{"formula": "InAlP2 (P-4m2) with Sn on 6.25% of the In sites (6.8×10²⁰ cm⁻³)", "case": "ordered alloy, periodic array of neutral dopants, at the undoped r2SCAN lattice, no spin-orbit coupling", "xc": "HSE06 on r²SCAN geometries", "remark": "not checked against measurements; its carriers are neither clearly free nor bound", "calculated centroid of the majority-spin Sn s-derived in-gap level, measured from the valence band maximum [eV]": 2.15, "calculated bottom of the majority-spin tin s level in the gap above the valence band edge [eV]": 2.12, "calculated top of the majority-spin-channel Sn s defect band in the gap, referenced to the VBM [eV]": 2.23, "occupation of the majority-spin Sn s level in the band gap [%]": 100, "share on Sn of the majority-spin Sn s level in the gap [%]": 30}